formula; symmetry; case; method; result
ilmenite-type NiMnO3(0001) surface; -; -; RPBE; RPBE adsorption energy of Cl 0.17 eV
In4GeS4; Pa-3; P_Ge; the study of a defect (r2SCAN, against HSE06's band edges); defect formation enthalpy at mid-gap E_F under the growth conditions most favourable to the defect -0.15 eV
Y3ZrO; Pm-3m; no spin; r2SCAN+rVV10; enthalpy of formation -1.2 eV per atom
Sr8HgBi5; I-4; -; DFT-LDA; magnetic moment per atom 0.0 Bohr magnetons per atom